First-principles data

| compound | symmetry | system | theory | remark | result |
|---|---|---|---|---|---|
| AlPdLi$_{2}$ | F$\bar{4}$3m, #216 | (001)-oriented single crystal, current direction [110], completely diffuse boundary scattering at the surfaces | r2SCAN + a Boltzmann size-effect model | not checked against measurements; its bulk resistivity comes from a calculation that missed its lab check | electrical resistivity as a 5 nm thin film at 295 K 16.7 μΩ cm; electrical resistivity as a 10 nm thin film at 295 K 12.2 μΩ cm; electrical resistivity as a 20 nm thin film at 295 K 9.74 μΩ cm |
| gas-phase dissociative electron attachment e⁻ + GeEtCl → GeCl⁻ + C2H5 | - | - | PBE0-D3(BJ)//ωB97X-D3(BJ) | not checked against measurements | minimum energy thermochemically required for the reaction at 0 K 1.14 eV |
| SiF* + H* → HF* + Si* on Rh(111) | - | - | harmonic transition-state theory on rev-vdW-DF2 | this method missed its lab check on barriers | log10 of the forward rate constant in s⁻¹ at 200 °C, per site at unit coverages -10.5; log10 of the forward rate constant in s⁻¹ at 300 °C, per site at unit coverages -6.3; log10 of the forward rate constant in s⁻¹ at 400 °C, per site at unit coverages -3.3; base-10 logarithm of the per-site reverse rate constant in s⁻¹ at 300 °C and unit coverages 9.5 |
| HF-assisted hydrolysis of the Si–N bond in the silicon nitride cluster model Si(OH)$_{3}$-NH$_{2}$ in aqueous solution | - | 3 additional explicit water molecules, 1 M etchant, associative mechanism | B3LYP-D4/C-PCM | this method missed its lab check; another path, with a much lower barrier, may be taken instead; ωB97M-V's Si-N barriers are far below those from measured etch rates | increase in Gibbs energy at 25 °C across the pair of points setting the barrier in ωB97M-V 11.9 kJ/mol |
| gas-phase reaction Ta(OEt)5 + H2O → Ta(OH)(OEt)4 + EtOH | - | - | ωB97M(2)//PBE0-D3(BJ) | not checked against measurements; the saddle lies below the separated products; the reactants first form a complex; the barrier from the reactants' complex may be much higher | ΔH^‡ at 298 K for one step, referenced to isolated reactants -16.0 kJ/mol |
| Si(100)-(2×1), with one H on each dimer atom | - | inhibitor layer of butylphosphonic acid (bound by BuPO3H2 + H* → PC4H10O3* + H2), 1.18 nm² cell | optB88-vdW//r2SCAN+rVV10 | r2SCAN+rVV10 missed its lab check on layers' densities and losses; this layer may not form | θ$_{sat}$, until sites run out or further molecules gain over 0.5 eV less than the first 5.1 molecules per nm² |
| single molybdenum adatom on Ru(0001) whose surface layer is a quarter Mn | - | - | PBEsol | not checked against measurements; the added element's arrangement is assumed | adatom migration barrier for hopping in the most favourable direction 0.802 eV |
| Cl-terminated Si$_{0.5}$Ge$_{0.5}$(100)-(2×1) surface with one Cl per dimer atom | - | etch step (*Si)2GeCl2 + Cl(g) → (*Si)GeCl3 + *Si• (Cl• breaking the Ge-Si back bond, from the Ge side; once the site has reacted with 1 Cl2), 1.22 nm² cell, Ge site starting with 2.14 and 2.24 Å bonds to Cl and 2.37 and 2.46 Å bonds to Si | RPBE//r2SCAN+rVV10 | not checked against measurements; includes the strain of a crowded layer; one random arrangement of the alloy; without the halogen atom's spin-orbit coupling | E$_{ads}$ before reaction (negative = bound) -0.12 eV |
| HfZrO4 | Cmmm | La on Zr's site | DD-RSH-CAM | a lower state may be missing; this method missed its lab check on levels | emission linewidth at 300 K for electron capture by the 0 charge state 0.77 eV |
| single Ru atom adsorbed on a two-monolayer pseudomorphic Ru film on Ir(111) | - | - | r2SCAN+rVV10 | the added element's arrangement is assumed | shortest interatomic distance to Ru at the top of the lowest hopping barrier 2.34 angstrom; adatom z coordinate at the saddle point of the easiest hop, with the clean surface's topmost atom at z = 0 1.78 angstrom; net atomic charge from Bader analysis at the saddle of the easiest hop -0.03 e; unsigned Hirshfeld spin moment of the adatom in the transition state for the easiest hop 1.46 Bohr magnetons |
| AlPt | P2$_{1}$3, #198 | free-standing 0.87 nm diameter [100] nanowire, wire stoichiometry Al$_{10}$Pt$_{10}$, 20 atoms in the 1D unit cell | RPBE on rescaled r2SCAN geometries | this method missed its lab check on elements' work functions | work function Φ 4.53 eV |
| gas-phase dissociation SiH2(OtBu) → SiH2 + OtBu | - | - | B2GP-PLYP-D3(BJ)//ωB97X-D3(BJ) | not checked against measurements | bond dissociation energy (BDE) at 0 K 3.89 eV |
| the reaction AlFI2* → AlI2* + F* on Al/Co-terminated CoAl(110) | - | - | r2SCAN+rVV10//rev-vdW-DF2 | the same calculation in rev-vdW-DF2 missed its lab check; the energy of spin polarization is rev-vdW-DF2's; the barrier may be too low, as DFT didn't follow the whole path; the slab's lower magnetic state isn't used | TS energy vs. gas-phase reactant -1.85 eV |
| gas-phase reaction GeBr4 + HF → GeFBr3 + HBr | - | - | r2SCAN-D4//PBE0-D3(BJ) | - | reaction enthalpy change, ΔH$_{rxn}$ (298 K) 9.6 kJ/mol |
| gaseous CuMe | - | name: methylcopper | binary-encounter-Bethe (BEB) theory on Hartree-Fock orbitals with an ωB97M-V threshold | not checked against measurements; Hartree-Fock's electronic state may differ from DFT's | maximum total electron-impact ionization cross section 6.10 Å²; electron energy E$_{max}$ at peak ionization cross section 100 eV |
| amorphous mixed oxide of indium, gallium and zinc in the atomic proportions 2:1:2 | - | In atom (bonded to 6 O; 2.46 Å from the defect) at interstitial H (charge +1; as a hydroxyl; nearest metals Ga at 2.3 Å, Zn at 2.5 Å, In at 2.5 Å, Ga at 2.6 Å and Zn at 2.9 Å) | LAK on r2SCAN geometries | such values missed their lab check, which had only other elements; a learned potential made the glass | ¹¹⁵In quadrupole coupling C_Q (eQV_zz/h) -151 MHz |
| amorphous InGaZnO4 of low density (5.53 g/cm³) | - | O atom (bonded to 3 In and 1 Zn; 3.61 Å from the defect) at interstitial H (charge +1; as a hydroxyl; nearest metals In at 2.6 Å, Zn at 2.7 Å, In at 2.8 Å, Ga at 3.0 Å and In at 3.1 Å) | r²SCAN | such values missed their lab check; a learned potential made the glass | ¹⁷O NMR quadrupolar coupling parameter C_Q 2.75 MHz; EFG asymmetry parameter η 0.73 |
| the aqueous cleavage of the Si-Ge bond of Si(GeH3)(OH)2-GeH3 (a cluster model of SiGe) by HF | - | 3 further explicit waters, etchant at 1 mol/L, associative path | ωB97M-V/C-PCM//B3LYP-D4 | this method missed its lab check | G(reactant complex) − G(separated reactants) at 25 °C 23.5 kJ/mol; ΔG$_{TS1}$ vs. isolated reactants (Si–F bond making plus 2 H transfers, T = 25 °C) 61.8 kJ/mol; relative Gibbs energy of intermediate 1 (adduct, 25 °C, separated reactants = 0) 52.4 kJ/mol; ΔG(separated reactants → Int2) at 25 °C, with the bond cleaved and a new substituent on the central atom 41.3 kJ/mol; free energy of the product complex with respect to the isolated reactants at 25 °C -95.5 kJ/mol |
| wurtzite GaN with Sc on 25% of the cation sites, with the dopants confined to every second basal plane | - | stress-free, Ga36Sc12N48 cell, single domain | r2SCAN+rVV10 | - | piezoelectric tensor component e33 at fixed internal coordinates -0.91 C m⁻²; ion-relaxation contribution to e33 2.10 C m⁻²; clamped-ion elastic stiffness C33 383 GPa |
| gaseous AlMe2(OPh) | - | name: dimethyl(phenoxo)aluminium | ωB97M-V without VV10//ωB97X-D3(BJ) | not checked against measurements | isotropic static electronic polarizability 18.5 Å^3 |
| two-atom system of uncharged Ar and Ga in free space | - | spin treatment: unrestricted, state: lowest found | scalar-relativistic r2SCAN | - | N$_{α}$ − N$_{β}$ at R = 0.5 Å 1; N$_{α}$ − N$_{β}$ at R = 0.6 Å 1; N$_{α}$ − N$_{β}$ at R = 0.7 Å 1; N$_{α}$ − N$_{β}$ at R = 0.8 Å 1; N$_{α}$ − N$_{β}$ at R = 0.9 Å 1; N$_{α}$ − N$_{β}$ at R = 1 Å 1 |
| reaction W((CH3)3CN)2(N(CH3)2)* → W((CH3)3CN)(N(CH3)2)* + (CH3)3CN* on Si-terminated tetragonal WSi2(112) | - | - | optB88-vdW//rev-vdW-DF2 | the same calculation in rev-vdW-DF2 missed its lab check | forward barrier E$_{a}$,fwd, referenced to the adsorbed reactant 1.12 eV |
| As_2O≡Ga• defect near the interface of Al$_{2}$O$_{3}$ on cation-ended In$_{0.5}$Ga$_{0.5}$As(001) | - | 0.5 Å into the In0.5Ga0.5As from interface 2, the lower cation-terminated (001) face of In0.5Ga0.5As against Al2O3, total charge 0, reaction: Ga-H + HF → Ga-F + H2 | HISS | one path at one site in one model; not checked against measurements | forward activation energy 0.18 eV; reverse activation energy 0.87 eV; total-energy change from initial to final state -0.69 eV |
| Ga$_{7}$Cs | R$\bar{3}$m, #166 | at the r2SCAN equilibrium geometry | r2SCAN+SOC + Boltzmann transport with a constant relaxation time | the same calculation in r2SCAN missed its lab check on Hall coefficients for a constant mean free path; a component's sign depends on the scattering that is assumed; so anisotropic that a polycrystal's value can lie far from the mean | ordinary R$_{H}$ at 295 K (H ∥ a, low-field limit, negative if electron-like) -43.5 ×10⁻¹⁰ m³/C; ordinary part of the weak-field Hall coefficient at 295 K for H//c (R$_{H}$ < 0 if electron-like) 22.3 ×10⁻¹⁰ m³/C; ordinary R$_{H}$ at 295 K (low-field limit, directional average, negative if electron-like) -21.5 ×10⁻¹⁰ m³/C |
| a-SiO$_{2}$ slab with 4.1 surface OH per nm² | - | dichlorobis(cyclopentadienyl)hafnium adsorbed on a full inhibitor layer of acetic acid (bound by AcOH + OH* → C2H3O2* + H2O; 3.4 per nm²), less one molecule per cell,, 1.45 nm² periodic slab model | transition-state theory on r2SCAN+rVV10 | not checked against measurements; one patch of a glass that a learned potential made; the slab has a lower form; with estimated vibrations | Arrhenius desorption activation energy of the intact molecule at 250 °C 0.84 eV; log10 of the attempt frequency for molecular desorption in s⁻¹ at 250 °C 17.6; log10 of the rate constant for non-dissociative desorption in s⁻¹ at 150 °C 7.6; log10 of the rate constant for non-dissociative desorption in s⁻¹ at 250 °C 9.6; log10 of the rate constant for non-dissociative desorption in s⁻¹ at 350 °C 10.9 |
| zircon-type ZrSiO$_{4}$ | - | Er replacing Zr ($\mathrm{Er_{Zr}}$) | r2SCAN with HSE06 band edges + a polaron self-interaction correction | such peaks were too low in GaN; this method missed its lab check on levels | free-to-bound emission peak (radiative electron capture, initial q = 0) 4.56 eV |
| gas-phase reaction Al(C2H5)3 → Al(C2H5)2 + C2H5 | - | - | rev-vdW-DF2//PBE0-D3(BJ) | not checked against measurements | molar enthalpy of reaction at 298 K 297.7 kJ/mol |
| HN(CH$_{3}$)$_{2}$* dissociation to N(CH$_{3}$)$_{2}$* + H* over Si-terminated HfSi(210) (lattice constants b < c < a) | - | - | harmonic transition-state theory on optB88-vdW//rev-vdW-DF2 | the same calculation in rev-vdW-DF2 missed its lab check on barriers | base-10 logarithm of the forward reaction rate constant in s⁻¹ at 200 °C 3.8; base-10 logarithm of the forward reaction rate constant in s⁻¹ at 300 °C 5.5; base-10 logarithm of the forward reaction rate constant in s⁻¹ at 400 °C 6.7; base-10 logarithm of the per-site reverse rate constant in s⁻¹ at 300 °C and unit coverages 6.7; log10 of the reactive sticking coefficient at 300 °C 0.0 |
| product complex (PC) for the ligand exchange ScBr$_{3}$(g) + AlI$_{3}$(g) → ScBr$_{2}$I(g) + AlBrI$_{2}$(g) | - | singlet state | PW6B95-D3(BJ)//ωB97X-D3(BJ) | not checked against measurements | 298 K enthalpy referenced to the isolated reactants -152.4 kJ/mol |
| silicon carbide (SiC) | P6$_{3}$mc, #186 | interstitial Cu at the double Shockley stacking fault (6,2) on (0001), polytype 4H, Zhdanov indices listed towards the silicon face, defect charge +1, with respect to its most favourable bulk site on whichever side of the polar fault is lower in energy | PBEsol on rescaled r2SCAN geometries (VASP) | not checked against measurements; uncertain by about 0.01 eV from the potential step across the fault | site energy at 2.2 Å from the fault center toward the anion face, next to 4 C 0.048 eV; site energy at 4.7 Å from the fault center toward the anion face, next to 4 C 0.006 eV |
| gas-phase ion-pair formation e⁻ + AlH2(OMe) → AlH(OMe)⁺ + H⁻ + e⁻ | - | - | ωB97M-V//ωB97X-D3(BJ) | not checked against measurements | minimum energy thermochemically required for the reaction at 0 K 9.59 eV |
| amorphous mixed oxide of indium, gallium and zinc in the atomic proportions 2:2:1 | - | O atom (bonded to 1 In and 2 Ga; 3.83 Å from the defect) at interstitial H (charge +1; as a hydroxyl; nearest metals Ga at 2.3 Å, Ga at 2.5 Å, Zn at 2.6 Å, In at 2.7 Å and Zn at 3.2 Å) | r²SCAN | not checked against measurements; a learned potential made the glass; without the cell's charged background, about 0.2 eV higher per unit of positive charge; with the core hole its sign may differ | initial-state oxygen 1s core-electron binding energy minus its mean value in the film without defects 0.47 eV; initial-state contribution to the O 1s binding energy shift, referenced to the same atom with no defect present 0.15 eV |